Task: estimate the PBEsol result for an As<sub>Te</sub> center (site 1 of 2) in orthorhombic BaCu<sub>2</sub>Te<sub>2</sub> (No. 62) (1 in 16).
Answer: calculated largest energy gap near the Fermi level 0.386 eV and calculated HOMO-LUMO energy gap ΔE<sub>HL</sub> 0.000 eV

Task: estimate the HSE06 result for F substituting for O (14-fold site) in La3SiN3O2 (Fmm2) (1 in 8).
Answer: calculated largest energy gap near the Fermi level 2.333 eV and calculated HOMO-LUMO energy gap ΔE<sub>HL</sub> 0.000 eV

Q: What does TPSSh give for Cd substituting for Zn in BeZnSi2P4 (I-4) (1 in 5)?
A: The calculated largest energy gap near the Fermi level is 1.914 eV and the calculated HOMO-LUMO energy gap ΔE<sub>HL</sub> is 1.914 eV.

In the lab, undoped V2O5 (Pmmn) shows a band gap of 2.1 eV.
Task: estimate the HSE12 result for N substituting for O (site 1 of 3) in B-V2O5 (C2/c) (10% N) (remark: doubtful: the cells may differ in a second way, such as a distortion that only some of them made, so their differences needn't come from the stated change).
Answer: calculated largest energy gap near the Fermi level 1.470 eV and calculated HOMO-LUMO energy gap ΔE<sub>HL</sub> 1.470 eV

Q: What does PBEsol give for a Se<sub>Cl</sub> center (2-fold site) in tetragonal perovskite CsSrCl<sub>3</sub> (1 in 18)?
A: The calculated largest energy gap near the Fermi level is 3.571 eV and the calculated HOMO-LUMO energy gap ΔE<sub>HL</sub> is 0.260 eV.

Task: estimate the r²SCAN+D3(BJ)-ATM result for tetragonal BeZnS<sub>2</sub> (No. 115).
Answer: calculated largest energy gap near the Fermi level 3.492 eV and calculated HOMO-LUMO energy gap ΔE<sub>HL</sub> 3.492 eV

Q: What does LDA give for orthorhombic In<sub>3</sub>Ga<sub>3</sub>P<sub>4</sub>As<sub>2</sub> (No. 25)?
A: The calculated largest energy gap near the Fermi level is 0.292 eV and the calculated HOMO-LUMO energy gap ΔE<sub>HL</sub> is 0.292 eV.

Q: What does r²SCAN50 give for a neutral missing phosphorus atom (site 1 of 2) in YNaP2S6 (No. 2) (40-atom supercell)?
A: The calculated largest energy gap near the Fermi level is 4.047 eV, the calculated HOMO-LUMO energy gap ΔE<sub>HL</sub> is 4.047 eV, the total spin magnetic moment of the cell is 1 Bohr magnetons and the maximum spin magnetic moment on a single atom is 0.266 Bohr magnetons.

Task: estimate the HSE06 result for a neutral Sb-on-In antisite (next to 3 P and 1 Sb) in In5P2As2Sb (Cm) (30-atom cell).
Answer: calculated largest energy gap near the Fermi level 0.539 eV and calculated HOMO-LUMO energy gap ΔE<sub>HL</sub> 0.539 eV

Q: What does HSE06 give for K3H2F (Immm)?
A: The calculated largest energy gap near the Fermi level is 4.861 eV and the calculated HOMO-LUMO energy gap ΔE<sub>HL</sub> is 4.861 eV.

Task: estimate the r²SCAN+rVV10 result for an As<sub>Se</sub> center in monoclinic LiHSe (No. 9) (1 in 24) (remark: doubtful).
Answer: calculated largest energy gap near the Fermi level 1.555 eV

Q: What does PBEsol give for a Cl<sub>Se</sub> center in tetragonal Cd<sub>4</sub>AsSe<sub>2</sub>I (No. 121) (1 in 8)?
A: The calculated largest energy gap near the Fermi level is 0.329 eV and the calculated HOMO-LUMO energy gap ΔE<sub>HL</sub> is 0.000 eV.

Task: estimate the MS2 result for a Ca<sub>i</sub><sup>0</sup> center in trigonal Ca<sub>2</sub>H<sub>3</sub>Br (No. 164) (54-atom cell).
Answer: calculated largest energy gap near the Fermi level 2.024 eV and calculated HOMO-LUMO energy gap ΔE<sub>HL</sub> 0.391 eV

Q: What does PBEsol give for P substituting for O (site 2 of 2) in K3YB2O6 (Pnnm) (1 in 24)?
A: The calculated largest energy gap near the Fermi level is 1.789 eV and the calculated HOMO-LUMO energy gap ΔE<sub>HL</sub> is 0.929 eV.

Task: estimate the evGW@r²SCAN result for triclinic ordered PbS<sub>0.5</sub>Se<sub>0.375</sub>Te<sub>0.125</sub> (No. 2).
Answer: calculated largest energy gap near the Fermi level 0.715 eV and calculated HOMO-LUMO energy gap ΔE<sub>HL</sub> 0.715 eV

Task: estimate the DSH result for rhombohedral In<sub>2</sub>GaN<sub>3</sub> (No. 146).
Answer: calculated largest energy gap near the Fermi level 1.321 eV and calculated HOMO-LUMO energy gap ΔE<sub>HL</sub> 1.321 eV

Q: What does DD-RSH-CAM give for a P<sub>S</sub> center (next to 1 Ca and 5 Sr) in orthorhombic ordered Sr<sub>0.75</sub>Ca<sub>0.25</sub>S (No. 65) (1 in 16)?
A: The calculated largest energy gap near the Fermi level is 2.346 eV, the calculated HOMO-LUMO energy gap ΔE<sub>HL</sub> is 0.000 eV, the total spin magnetic moment of the cell is 1 Bohr magnetons and the maximum spin magnetic moment on a single atom is 0.662 Bohr magnetons.

Q: What does HSE06 give for rhombohedral Al<sub>6</sub>Ge<sub>5</sub> (No. 167)?
A: The calculated largest energy gap near the Fermi level is 0.835 eV and the calculated HOMO-LUMO energy gap ΔE<sub>HL</sub> is 0.835 eV.

Task: estimate the AM05 result for P substituting for S in NaCNS (Pnma) (1 in 8).
Answer: calculated largest energy gap near the Fermi level 2.991 eV and calculated HOMO-LUMO energy gap ΔE<sub>HL</sub> 0.180 eV

When Pb3O4 (P42/mbc) is measured, the band gap is 2.1 eV (n-type).
Task: estimate the DD-r²SCANH result for orthorhombic Pb<sub>3</sub>O<sub>4</sub> (No. 55).
Answer: calculated largest energy gap near the Fermi level 2.542 eV and calculated HOMO-LUMO energy gap ΔE<sub>HL</sub> 2.542 eV

Q: What does r²SCAN+rVV10 give for hexagonal Sr<sub>3</sub>BSbO<sub>3</sub> (No. 194)?
A: The calculated largest energy gap near the Fermi level is 2.555 eV and the calculated HOMO-LUMO energy gap ΔE<sub>HL</sub> is 2.555 eV.

In the lab, KTaO3 (Pm-3m) shows a band gap of 3.5 eV (n-type).
Task: estimate the DD-r²SCANH result for monoclinic KTaO<sub>3</sub> (No. 15).
Answer: calculated largest energy gap near the Fermi level 6.758 eV and calculated HOMO-LUMO energy gap ΔE<sub>HL</sub> 6.758 eV

Task: estimate the HSE06 result for a Hg<sub>Zn</sub> center in orthorhombic Sr<sub>2</sub>ZnO<sub>3</sub> (No. 62) (1 in 8).
Answer: calculated largest energy gap near the Fermi level 3.713 eV and calculated HOMO-LUMO energy gap ΔE<sub>HL</sub> 3.713 eV

Q: What does DD-PBE0 give for a V<sub>Bi</sub><sup>0</sup> center (site 2 of 2) in rhombohedral ZnBi<sub>2</sub>MnO<sub>6</sub> (No. 146) (30-atom cell)?
A: The calculated largest energy gap near the Fermi level is 0.836 eV, the calculated HOMO-LUMO energy gap ΔE<sub>HL</sub> is 0.836 eV, the total spin magnetic moment of the cell is 6 Bohr magnetons and the maximum spin magnetic moment on a single atom is 2.797 Bohr magnetons.

Q: What does HISS give for monoclinic CdZn<sub>2</sub>S<sub>2</sub>Se (No. 8)?
A: The calculated largest energy gap near the Fermi level is 2.773 eV and the calculated HOMO-LUMO energy gap ΔE<sub>HL</sub> is 2.773 eV.

Task: estimate the B1WC result for SnGe7SeTe7 (P1).
Answer: calculated largest energy gap near the Fermi level 0.541 eV and calculated HOMO-LUMO energy gap ΔE<sub>HL</sub> 0.541 eV

Q: What does GW (G0W0 from r²SCAN) give for Cd4GeSiO8 (P2/m)?
A: The calculated largest energy gap near the Fermi level is 2.211 eV and the calculated HOMO-LUMO energy gap ΔE<sub>HL</sub> is 2.211 eV.

Task: estimate the HSE06 result for tetragonal ordered Ga<sub>0.25</sub>Al<sub>0.75</sub>P<sub>0.5</sub>As<sub>0.5</sub> (No. 115).
Answer: calculated largest energy gap near the Fermi level 2.186 eV and calculated HOMO-LUMO energy gap ΔE<sub>HL</sub> 2.186 eV

Q: What does r²SCAN+D3(BJ)-ATM give for a Na<sub>i</sub><sup>0</sup> center in trigonal Na<sub>2</sub>TiF<sub>6</sub> (No. 162) (27-atom cell)?
A: The calculated largest energy gap near the Fermi level is 5.234 eV and the calculated HOMO-LUMO energy gap ΔE<sub>HL</sub> is 0.000 eV.

Q: What does HSE06 give for a Ge<sub>Se</sub><sup>0</sup> center (site 1 of 3) in monoclinic SnGe<sub>6</sub>Se<sub>3</sub>Te<sub>4</sub> (No. 8) (56-atom cell)?
A: The calculated largest energy gap near the Fermi level is 0.228 eV and the calculated HOMO-LUMO energy gap ΔE<sub>HL</sub> is 0.000 eV.

Task: estimate the HISS+SOC result for Na substituting for Li in Li2Sn2Se3 (P-1) (1 in 10).
Answer: calculated largest energy gap near the Fermi level 0.556 eV and calculated HOMO-LUMO energy gap ΔE<sub>HL</sub> 0.556 eV

Task: estimate the PBEsol result for Zr substituting for Ta in Au3TaSe4 (P-43m) (1 in 4).
Answer: calculated largest energy gap near the Fermi level 0.405 eV and calculated HOMO-LUMO energy gap ΔE<sub>HL</sub> 0.000 eV